| Compound | Space group | Theory | Result |
|---|---|---|---|
| YScPt2 | P2_1/m | r²SCAN | plasma frequency 4.33 eV; vF,rms 5.14 ×10⁵ m/s; resistivity–mean free path product (ρλ) 13.9 ×10⁻¹⁶ Ω m²; lowest free-carrier plasma energy 3.71 eV; largest principal plasma frequency 5.07 eV; electrical resistivity times electron mean free path (ρ·λ) for transport along the best axis 10.7 ×10⁻¹⁶ Ω m² |
| Zr2Pd2Ag | P4/mbm | r²SCAN | average Bader volume of Zr 14.3 Å^3; average Bader volume of Pd 21.6 Å^3; average Bader volume of Ag 22.1 Å^3 |
| Sc3Br7Cl | Cm | r²SCAN+rVV10 | electron occupation of the 3d subshell per scandium atom 1.6; electron occupation of the 4p subshell per bromine atom 5.4; centroid of the occupied Br 4p PDOS (EF = 0) -4.58 eV; electron occupation of the 3p subshell per chlorine atom 5.4; centroid of the occupied Cl 3p PDOS (EF = 0) -6.33 eV |
| Y6Sb2PTe3 | C2/m | r²SCAN+rVV10 | mean atomic volume 28.2 Å³ per atom |
| NaMn3(HPO4)2(PO4) | C2/c | r²SCAN+U | elastic modulus c46 9.6 GPa |
| K2Co(HPO3)2·2H2O | C2/m | r²SCAN+U shifted to the HSE06 gap | direct absorption onset at α = 1 μm⁻¹ 5.77 eV; calculated offset of the absorption onset above the band gap 0.75 eV; direct absorption onset at α = 10 μm⁻¹ 7.48 eV; direct-transition absorption coefficient α(589 nm) 0.00 per μm; theoretical maximum power conversion efficiency of a 0.5 μm thick solar cell from direct absorption 0.0 % |
| Cs2HgPu3O12 | P-1 | r²SCAN+U | calculated smallest valence-to-conduction band separation at the same k-point 1.46 eV; calculated band gap including spin-orbit coupling 1.19 eV |
| PaN | Fm-3m | r²SCAN | bulk elastic modulus 234 GPa |
| Cs3Cu2Br5 | Pnma | r²SCAN+rVV10 | calculated smallest valence-to-conduction band separation at the same k-point 2.68 eV |
| BaGa2GeS6 | C2/c | r²SCAN+rVV10 | effective mass mn* for electrons 17° away from the a axis 0.69 mₑ; effective electron mass at 17° to the ab-plane normal 0.85 mₑ; electron effective mass along the b axis 1.8 mₑ |
| HfRh4Zn2Al | P4/mmm | r²SCAN | reflectance at 450 nm 48 %; reflectance at 550 nm 51 %; reflectance at 633 nm 48 %; reflectance at 650 nm 48 % |
| Sc2NiPt2Zn | Ibam | r²SCAN | electron occupation of the 3d subshell per scandium atom 1.8; centroid of the occupied Sc 3d PDOS (EF = 0) -2.55 eV; electron occupation of the 3d subshell per nickel atom 8.9; centroid of the occupied Ni 3d PDOS (EF = 0) -1.45 eV; electron occupation of the 5d subshell per platinum atom 9.1; centroid of the occupied Pt 5d PDOS (EF = 0) -3.89 eV |